| Compound | Space group | System | Method | Remark | Result |
|---|---|---|---|---|---|
| CoSi2 | - | A step (close-packed, with a square microfacet) on the (111) surface, fluorite structure, unreconstructed, terrace ending in a whole Si-Co-Si layer, one layer high, from the vicinal (335) surface with terraces 11.9 Å wide, third lowest-energy edge termination in PBEsol at midway chemical potentials, whose least coordinated atom is Co with 4 neighbours, with 1 fewer Si atom per period than the crystal and its terraces would have | r2SCAN+rVV10 on rescaled PBEsol geometries | this method missed its lab check | step formation energy per period (chemical potentials midway between the pure elements' limits) 1548 meV; step formation energy per length (chemical potentials midway between the pure elements' limits) 412.6 meV/Å; step formation energy per period (Co-rich, at pure Co's chemical potential) 1224 meV; step formation energy per period (Si-rich, at pure Si's chemical potential) 1872 meV |
| Ru | P63/mmc | step along the [1-210] direction, of the type produced by an offcut toward (10-10), on the (10-11)-oriented surface, unreconstructed, terrace ending in a close pair of planes, one layer high, from the vicinal (30-32) surface with terraces 13.4 Å wide, second lowest-energy edge termination in PBEsol, whose least coordinated atom is Ru with 6 neighbours | RPBE on rescaled PBEsol geometries | the same calculation in r2SCAN+rVV10 missed its lab check; depends on the convention for the terraces' area, here their perpendicular projection | step formation energy per period 669 meV; step formation energy per length 245.1 meV/Å |
| WSi2 | - | [1-10]-oriented step edge on the (110) face, C11b structure, unreconstructed, one layer high, from the vicinal (2 2 -1) surface with terraces 15.6 Å wide, second lowest-energy edge termination in PBEsol at midway chemical potentials, whose least coordinated atom is Si with 5 neighbours, stoichiometric | RPBE on rescaled PBEsol geometries | the same calculation in r2SCAN+rVV10 missed its lab check; the unreconstructed terrace may be unstable against steps | step formation energy per period 413 meV; step formation energy per length 90.0 meV/Å |
| AlRu | Pm-3m | ledge along [011] on the (100) surface terminated by the Al layer, unreconstructed, one layer high, from the vicinal (6 -1 1) surface with terraces 12.6 Å wide, third lowest-energy edge termination in PBEsol at midway chemical potentials, whose least coordinated atom is Al with 7 neighbours, with 1 fewer Al atom per period than the crystal and its terraces would have | RPBE on rescaled PBEsol geometries | the same calculation in r2SCAN+rVV10 missed its lab check | step formation energy per period (chemical potentials midway between the pure elements' limits) 1920 meV; step formation energy per length (chemical potentials midway between the pure elements' limits) 449.4 meV/Å; step formation energy per period (Ru-rich, at pure Ru's chemical potential) 1290 meV; step formation energy per period (Al-rich, at pure Al's chemical potential) 2549 meV |
| Cu | Fm-3m | [010]-oriented step edge on the (100) face, unreconstructed, one layer high, from the vicinal (501) surface with terraces 8.9 Å wide | LDA on rescaled PBEsol geometries | the same calculation in r2SCAN+rVV10 missed its lab check | step formation energy per period 328 meV; step formation energy per length 92.9 meV/Å |
| Mo | Im-3m | [001]-oriented step edge on the (110) face, unreconstructed, one layer high, from the vicinal (310) surface with terraces 4.4 Å wide | LDA on rescaled PBEsol geometries | the same calculation in r2SCAN+rVV10 missed its lab check | step formation energy per period 663 meV; step formation energy per length 213.0 meV/Å |
| Al | Fm-3m | [010]-oriented step edge on the (100) face, unreconstructed, one layer high, from the vicinal (701) surface with terraces 14.1 Å wide | DFT-PBEsol | the same calculation in r2SCAN+rVV10 missed its lab check; not converged with the slab's thickness or the k-mesh | step formation energy per period 258 meV; step formation energy per length 64.3 meV/Å |
| AlNi | Pm-3m | ledge along [011] on the (100) surface terminated by the Al layer, unreconstructed, one layer high, from the vicinal (5 -1 1) surface with terraces 10.1 Å wide, lowest-energy edge termination in PBEsol at midway chemical potentials, whose least coordinated atom is Al with 7 neighbours, with 1 fewer Al atom per period than the crystal and its terraces would have | LDA on rescaled PBEsol geometries | the same calculation in r2SCAN+rVV10 missed its lab check | step formation energy per period (chemical potentials midway between the pure elements' limits) 428 meV; step formation energy per length (chemical potentials midway between the pure elements' limits) 106.8 meV/Å; step formation energy per period (Ni-rich, at pure Ni's chemical potential) -281 meV; step formation energy per period (Al-rich, at pure Al's chemical potential) 1138 meV |